DFT results

Formula & Space group & System & Method & Result & experiment \\
\hline
(100) tetragonal Cu-Ga-Al compound Cu$_{5}$GaAl$_{2}$ surface & I4/mmm & 4.2 Å slab & hybrid DFT (HSE06) & work function 4.7 eV & - \\
hexagonal Hf-Mn-Ga compound Hf$_{2}$Mn$_{3}$Ga & P6$_{3}$/mmc & - & SevenNet-l3i5 (machine-learned potential) & bulk modulus B$_{0}$ 158 GPa & - \\
AlB2-type VB$_{2}$ & P6/mmm & - & r2SCAN-L & DOS within ~0.4 eV of E$_{F}$ 0.402 states/eV per atom & - \\
orthorhombic Ta$_{4}$Ga$_{2}$N (tantalum gallium nitride) & Pbam & - & r2SCAN+SOC & DOS within ~0.4 eV of E$_{F}$ 0.351 states/eV per atom & - \\
rhombohedral PtNi$_{2}$Si$_{4}$ (platinum nickel silicide) & R-3m & (11-20) slab, 9.2 Å slab & DFT (r2SCAN) & work function 4.9 eV & - \\
cubic ZnO (zinc oxide) & F-43m & - & hybrid DFT (HSE06) & calculated largest gap near E$_{F}$ 2.368 eV; calculated energy gap between occupied and unoccupied states 2.368 eV & band gap 3.27 eV (zinc blende) \\
orthorhombic Y-Co-Cu compound Y$_{6}$CoCu$_{5}$ & Immm & - & MACE-MPA-0 (machine-learned potential) & bulk modulus B$_{0}$ 71 GPa & - \\
(100) tetragonal B$_{2}$NP surface & P-4m2 & 4.3 Å slab & BEEF-vdW & calculated electronic band gap 0.0 eV & - \\